Computed values

An In atom (neighbours O at 2.10, 2.11, 2.12 and 2.27 Å; nearest metal In at 2.92 Å; 1.49 Å from the defect) at an O vacancy (charge +1; the missing O was bonded to 3 In and 1 Ga; nearest metals In at 1.5 Å, In at 2.1 Å, In at 2.4 Å, Ga at 2.8 Å and In at 3.6 Å) in a-InGaZnO₄ (cooling rate 270 K/ps) was studied in LAK on r²SCAN geometries (remark: not checked against measurements; a learned potential made the glass; the isotropic part lacks core polarization; this form is never the stable one in HSE06), where its isotropic hyperfine parameter a for In-115 equals 1015 MHz, its smallest-magnitude eigenvalue of the In-115 hyperfine matrix equals 978 MHz, its ¹¹⁵In HFCC (intermediate-magnitude principal component) equals 986 MHz and its ¹¹⁵In HFCC (largest-magnitude principal component) equals 1080 MHz.